Simulation summary

Calculations on Zr6FeBi2 in P-62m with GGA-PBEsol yield a ΔH_f of -0.38 eV per atom.

With HSE, we obtain for Hg₂Pb₃SnS₆ in P3m1 (remark: doubtful: it includes the strain energy of another functional's geometry) a ΔH_f of -0.32 eV per atom.

With MACE-MPA-0 (machine-learned potential), we obtain for Pd2AuSn in P4/mmm a ΔH_f of -0.36 eV per atom.

Calculations on Pb₃Si₂C₃ in Fmm2 with vdW-DF2 yield a ΔH_f of 0.68 eV per atom.

With GGA-PBEsol, we obtain for ordered Sr₀.₅Ca₀.₅AgO₂ in C2/c a ΔH_f of -1.61 eV per atom.

Calculations on Nb₂Au₄Cd₃ in P3̄m1 with HSE yield a ΔH_f of 0.04 eV per atom.

Calculations on Zr₃S₂Se₂Te₂ in P3m1 (P3m1 ordering, 18% unlike pairs) with r²SCAN+D3(BJ) yield a ΔH_f of -1.31 eV per atom.

Calculations on CoCu₂ in P3̄m1 with PET-OMat-S (machine-learned potential) yield a ΔH_f of 0.10 eV per atom.

With GGA-PBEsol, we obtain for Cu₂CdSnSeTe₃ in Aem2 a ΔH_f of -0.21 eV per atom.

With r²SCAN, we obtain for La₂NP in P4/nmm a ΔH_f of -1.57 eV per atom.

Calculations on AgLi₂IrH₆ in P3̄m1 with GGA-PBEsol yield a ΔH_f of -0.31 eV per atom.

With GGA-PBEsol, we obtain for ordered Cd₀.₅Hg₀.₅S₀.₅Se₀.₅ in Ima2 a ΔH_f of -0.38 eV per atom.

With r²SCAN, we obtain for ordered Mg₀.₂₅Cd₀.₂₅Hg₀.₅Te in P3m1 a ΔH_f of -0.49 eV per atom.

With HSE, we obtain for CaMgZr2O6 in Pmn21 (remark: doubtful: it includes the strain energy of another functional's geometry) a ΔH_f of -3.32 eV per atom.

Calculations on Sr₂MgAsPO₈ in R3m with DFT-LDA (remark: doubtful: it includes the strain energy of another functional's geometry) yield a ΔH_f of -2.69 eV per atom.

Calculations on La₂Mo₂C₃ in C2/m with RPA@r²SCAN yield a ΔH_f of -0.21 eV per atom.